{"compound": "Rb2AcYTe2S2", "space_group": "P2/m", "method": "PBEsol+SOC", "remark": "doubtful: it includes the strain energy of another functional's geometry", "energy of mixing from Rb2AcYTe4 and Rb2AcYS4 in the P2/m structure [meV/atom]": 39.18}